Q: What does PBEsol give for orthorhombic AuCe₄In₂Pt₃ [Amm2]?
A: The density is 11.53 g/cm³, the mean distance to the nearest neighbour is 2.885 Å, the lattice constant a is 3.735 Å, the lattice constant b is 10.98 Å, the lattice constant c is 11.04 Å and the mean distance from the Au site to its 9 nearest neighbours is 3.019 Å.

Q: What does rev-vdW-DF2 give for PdS2Br6 [P-1] (at 8 GPa)?
A: The calculated band gap is 0.37 eV.

Task: estimate the r²SCAN+D3(BJ) result for rhombohedral ordered InP$_{0.5}$As$_{0.5}$ [R$\bar{3}$m, no. 166].
Answer: calculated band gap 0.50 eV

Task: estimate the PET-MAD-S 1.6 (machine-learned potential) result for orthorhombic CuPd$_2$Sn [Pmma, no. 51].
Answer: volume 15.5 Å³/atom